DFT results

According to AM05, the (100) surface of PtZn3 [I4/mmm] (7.6 Å film) has a theoretical band gap of 0.0 eV.
According to r2SCAN, a (11-20)-oriented surface of CoPtNi3 [R3m] (5.1-Å-thick slab) has a theoretical band gap of 0.0 eV.
At the HISS+SOC level, PtSSe [Cm] shows a theoretical band gap of 0.8 eV.
At the r2SCAN level, Sr2WO4 [Fmmm] shows a theoretical band gap of 0.0 eV.